{"compound": "MgY₂HfO₆", "space_group": "P2₁/c", "system": "V_Mg[0] defect, 40-site supercell", "method": "HISS", "calculated widest gap near the Fermi level [eV]": 5.744, "calculated gap between filled and empty levels [eV]": 0.410, "net spin moment of the cell [μB]": 2, "largest spin moment on one atom [μB]": 0.440}
{"compound": "ScAuIn", "space_group": "P-6m2", "system": "(11-20) surface, 9.3 Å film", "method": "LDA", "work function [eV]": 4.3}
{"compound": "BaCaMg₂P₂H₂", "space_group": "Imma", "method": "PBEsol", "remark": "doubtful", "mean electron mass [m_e]": 0.45}
{"compound": "Hf2Zr2TiN5", "space_group": "I4mm", "system": "(110) surface, 4.5 Å film", "method": "PBEsol", "surface energy [J/m2]": 1.6}
{"compound": "PdAu₆In₂", "space_group": "C2/m", "system": "(001)-oriented surface, thickness t = 8.0 Å", "method": "TM", "density of states within about 0.2 eV of the Fermi level [states/eV per atom]": 0.365}
{"compound": "VSnO₂", "space_group": "R3̄m", "system": "Bi_Sn defect, substitution level 1/7", "method": "TM", "remark": "doubtful: it includes the strain energy of another functional's geometry", "substitution energy [eV]": 0.9}
{"compound": "ordered Sn₀.₂₅Ge₀.₇₅", "space_group": "Cmcm", "system": "(001)-oriented surface, H-passivated thin film, t = 8.3 Å", "method": "vdW-DF3-opt1", "ionization energy [eV]": 4.6}
{"compound": "Cu3Au-type PdCu₃", "system": "vanadium atom occupying a palladium lattice site, substitution level 1/8", "method": "AM05", "density of states within about 0.4 eV of the Fermi level [states/eV per atom]": 0.469, "spin polarisation near the Fermi level [%]": 15.05, "net spin moment of the cell [μB]": 2.699, "largest spin moment on one atom [μB]": 1.815}
{"compound": "La₃Pd₅Si", "space_group": "C2/m", "system": "Co_Pd defect (12-fold site), substitution level 1/20", "method": "HSE06", "density of states within about 0.4 eV of the Fermi level [states/eV per atom]": 0.398, "spin polarisation near the Fermi level [%]": -1.20, "net spin moment of the cell [μB]": 1.813, "largest spin moment on one atom [μB]": 1.902}
{"compound": "Pd₂AuSn", "space_group": "P4/mmm", "method": "r2SCAN", "lattice constant a [Å]": 4.188, "lattice constant c [Å]": 3.838}
{"compound": "ZrPd₂Sn", "space_group": "Fm3̄m", "method": "mBEEF", "calculated band gap [eV]": 0.0}
{"compound": "LaNiBN", "space_group": "P4/nmm", "method": "WC", "density of states within about 0.2 eV of the Fermi level [states/eV per atom]": 0.424}
{"compound": "Cd5S2Te3", "space_group": "Imm2", "system": "(100) surface, 4.4 Å film", "method": "GAM", "ionization energy [eV]": 5.6}
{"compound": "MnIn2S2Se2", "space_group": "Cm", "system": "Bi substituting for Mn, 1 in 4", "method": "HSE06", "remark": "doubtful", "substitution energy [eV]": 2.2}
{"compound": "AgIBr₂", "space_group": "C2/m", "system": "(100)-oriented surface, thickness t = 14.7 Å", "method": "PBEsol", "surface energy [J/m2]": 0.1}
{"compound": "MgCdSSe", "space_group": "Pm", "method": "PBEsol", "calculated smallest direct gap [eV]": 1.504}
{"compound": "Sc₃NiAu₂", "space_group": "P4/mmm", "system": "Cu_Au defect, substitution level 1/8", "method": "r2SCAN", "lattice constant a [Å]": 3.274, "lattice constant c [Å]": 10.03, "mean distance from the doped site to its 14 nearest neighbours [Å]": 3.054, "change in volume per atom [%]": -1.031}
{"compound": "Sc₂PtPdGa₄", "space_group": "Amm2", "system": "(010)-oriented surface, thickness t = 4.2 Å", "method": "PBEsol", "surface energy [J/m2]": 1.6}
{"compound": "Cd₃STe₂", "space_group": "P3m1", "system": "(112̄0)-oriented surface, thickness t = 8.9 Å", "method": "HSE06", "calculated smallest direct gap [eV]": 2.200}
{"compound": "Pt₄Pd₅Zn₄", "space_group": "I4/m", "system": "(110)-oriented surface, thickness t = 20.5 Å", "method": "PBEsol", "density of states within about 0.2 eV of the Fermi level [states/eV per atom]": 0.619}
{"compound": "Nb₃WSi₂C₆", "space_group": "P3m1", "system": "Ta_Nb defect (site 1 of 3), substitution level 1/9", "method": "r2SCAN", "lattice constant a [Å]": 3.235, "lattice constant c [Å]": 16.82, "mean distance from the doped site to its 4 nearest neighbours [Å]": 2.056, "change in volume per atom [%]": -0.023}
{"compound": "L10 VIr", "space_group": "P4/mmm", "system": "Cr substituting for Ir, 1 in 16", "method": "r2SCAN", "substitution energy [eV]": 1.3}
{"compound": "Zr2Ta3Ir", "space_group": "P63/mmc", "system": "neutral Zr vacancy, 36-atom cell", "method": "r2SCAN", "mean outward shift of the defect site's first shell of neighbours [Å]": -0.002, "largest shift of a host atom [Å]": 0.045}
{"compound": "Sc2Rh3Sn2", "space_group": "R3m", "system": "Bi substituting for Sn (11-fold site), 1 in 8", "method": "r2SCAN+SOC", "substitution energy [eV]": 0.4}
{"compound": "BaMnP₂S₈", "space_group": "P3̄", "system": "(101̄0)-oriented surface, thickness t = 10.0 Å", "method": "PBEsol", "largest spin moment on one atom [μB]": 2.416}
{"compound": "Ta2WVS8", "space_group": "P3m1", "method": "HISS", "largest spin moment on one atom [μB]": 1.207}
{"compound": "Sc2S3", "space_group": "Fddd", "system": "Nb substituting for Sc (site 1 of 2), 1 in 16", "method": "PBEsol+DMFT", "largest lasting moment of a d shell in the paramagnet [μB]": 1.452, "largest instantaneous moment of a d shell [μB]": 2.040}
{"compound": "FrNaH2", "space_group": "P4/nmm", "system": "(100) surface, 18.0 Å film", "method": "PBEsol", "surface energy [J/m2]": 0.2}
{"compound": "MgAg₂In", "space_group": "Fm3̄m", "system": "Pt_Ag defect, substitution level 1/16", "method": "OFR2", "remark": "doubtful", "density of states within about 0.4 eV of the Fermi level [states/eV per atom]": 0.234}
{"compound": "Y₂Ga₂Se", "space_group": "R3̄m", "method": "HSEsol", "density of states within about 0.4 eV of the Fermi level [states/eV per atom]": 0.187}
{"compound": "BaLaZn₂Si₂", "space_group": "P3̄m1", "system": "Ga_Zn defect, substitution level 1/8", "method": "r2SCAN+SOC", "density of states within about 0.4 eV of the Fermi level [states/eV per atom]": 0.456}
{"compound": "W₃GaAl₃Ge₂", "space_group": "C2", "system": "(001)-oriented surface, thickness t = 20.0 Å", "method": "r2SCAN", "surface energy [J/m2]": 2.1}